* gaseous CoBr3, name: cobalt tribromide: B2GP-PLYP-D3(BJ)//ωB97X-D3(BJ) (remark: the triplet is spin-contaminated, so the true gap may differ much) spin-state splitting E_triplet − E_quintet (no ZPE) 0.51 eV
* gaseous CoCl2(AsH3)⁺, quintet, cation of: (arsine)dichlorocobalt: B2GP-PLYP-D3(BJ)//ωB97X-D3(BJ) (remark: the triplet is spin-contaminated, so the true gap may differ much; a ground state's spin is unsure) spin-state splitting E_triplet − E_quintet (no ZPE) 0.21 eV
* gaseous RuI3⁻, quintet, anion of: ruthenium triiodide: PBE0-D3(BJ)//ωB97X-D3(BJ) spin-state splitting E_triplet − E_quintet (no ZPE) 0.56 eV
* gaseous ReO⁺, quintet, cation of: rhenium monoxide: PBE0-D3(BJ)//ωB97X-D3(BJ) (remark: a ground state's spin is unsure) spin-state splitting E_triplet − E_quintet (no ZPE) 0.21 eV
* gaseous Mo(CO)(NH3), name: ammine(carbonyl)molybdenum: ωB97M-V//ωB97X-D3(BJ) spin-state splitting E_triplet − E_quintet (no ZPE) 0.36 eV
* gaseous Co(O)H, name: hydridooxocobalt: r2SCAN-D4//ωB97X-D3(BJ) (remark: the triplet is spin-contaminated, so the true gap may differ much) spin-state splitting E_triplet − E_quintet (no ZPE) 0.88 eV
* gaseous MoHF2⁻, quintet, anion of: difluorohydridomolybdenum: B2GP-PLYP-D3(BJ)//ωB97X-D3(BJ) spin-state splitting E_triplet − E_quintet (no ZPE) 0.43 eV
* gaseous MnO2⁻, quintet, anion of: manganese dioxide: ωB97M-V//ωB97X-D3(BJ) spin-state splitting E_triplet − E_quintet (no ZPE) 0.41 eV
* gaseous V(NEtMe)2⁻, quintet, anion of: bis(ethylmethylamido)vanadium: PBE0-D3(BJ)//ωB97X-D3(BJ) (remark: the triplet is spin-contaminated, so the true gap may differ much) spin-state splitting E_triplet − E_quintet (no ZPE) 0.45 eV
* gaseous RuCl⁻, quintet, anion of: ruthenium monochloride: r2SCAN-D4//ωB97X-D3(BJ) (remark: the triplet is spin-contaminated, so the true gap may differ much) spin-state splitting E_triplet − E_quintet (no ZPE) 0.39 eV
* gaseous CoO⁻, quintet, anion of: cobalt monoxide: r2SCAN-D4//ωB97X-D3(BJ) (remark: the triplet is spin-contaminated, so the true gap may differ much; a ground state's spin is unsure) spin-state splitting E_triplet − E_quintet (no ZPE) 0.20 eV
* gaseous Co(tBu-dad)⁻, quintet, anion of: (1,4-di-tert-butyl-1,4-diazabutadiene)cobalt: ωB97M-V//ωB97X-D3(BJ) (remark: the triplet is spin-contaminated, so the true gap may differ much; a ground state's spin is unsure) spin-state splitting E_triplet − E_quintet (no ZPE) 0.06 eV